First-principles data

Calculations on SrAl2ThO6 (space group P4/nbm, tetragonal) with r²SCAN yield a net magnetic moment μ of 0.00 μB per atom.
Calculations on AgCu3In4Te8 (space group P1, triclinic) with r2SCAN+rVV10 yield a shear modulus of 19 GPa and a Young's modulus of 51 GPa.
Calculations on Zr5O4 (space group I4/m) with r²SCAN yield a shear modulus of 75 GPa and a Young's modulus of 199 GPa.
Calculations on Sc4Bi2O (space group I4/mmm, tetragonal) with r²SCAN yield an atomic volume of 21.1 Å3/atom.
Calculations on a (0 0 1)-oriented surface of Ba4SrAs4 (space group Cmce, orthorhombic) with r²SCAN (remark: on (001), N next to Ba and Sr, H to As) yield a final-state energy for NH3 dissociation onto adjacent sites (r2SCAN) of -0.90 eV.
Calculations on yttrium disilicate (Y2Si2O7) (space group P2/c, monoclinic) with HSE yield a theoretical E_g^dir of 7.01 eV.
With r²SCAN, we obtain for LaAg5 (space group P6/mmm) an atomic volume of 21.2 Å3/atom.
With HSE, we obtain for K3Gd(BO3)2 (space group Pnma, orthorhombic) a theoretical E_g of 5.18 eV.